[HSE] As7In8RbTe2 (P-4m2, No. 115): theoretical least direct gap = 0.49 eV, theoretical band gap with spin-orbit coupling = 0.41 eV
[r²SCAN] AlO4RbTi (Pna21, No. 33): volume = 17.1 Å³ per atom
[r²SCAN] La4N5Sc (C2/m, No. 12): shear modulus = 65 GPa, Young's modulus = 164 GPa
[HSE] aluminum phosphide (AlP) (Pbca, No. 61): theoretical least direct gap = 2.78 eV [experiment: AlP (zincblende, F-43m): smallest direct gap = 3.62 eV (298 K)]
[r²SCAN] TiAuGa2 (P4/mmm), (101) surface: surface energy = 1.35 J/m²
[r²SCAN] AgCu2Ti3 (P4/nmm, No. 129) (remark: the magnetic order is undecided): net moment = 0.00 μB per atom
[HSE] O3SbTl (P6322, No. 182): theoretical band gap = 3.23 eV
[r²SCAN] Be3N3V (P-6m2, No. 187): energy of formation = -1.21 eV per atom
[OFR2] Fe3TiN4 (R-3m): theoretical band gap = 0.00 eV
[r²SCAN] In2Li9N5 (P-1, No. 2): shear modulus = 48 GPa, Young's modulus = 120 GPa
[r²SCAN] copper metavanadate (CuV2O6) (Pbam, No. 55), (201)-oriented surface: surface energy = 0.48 J/m²
[r2SCAN+rVV10] ClI2La (Cmcm, No. 63), (011)-oriented surface: surface energy = 0.15 J/m²
[r²SCAN] Au2AlO2 (P-3m1): net moment = 0.00 μB per atom
[r²SCAN] B2Nb2Tc (P4/mbm, No. 127): energy of formation = -0.75 eV per atom
[r²SCAN] TlRhGeS4 (R-3): volume = 25.6 Å³ per atom
[DD-RSH-CAM with spin-orbit coupling] Lu8Nb8O31 (P1): theoretical band gap = 2.63 eV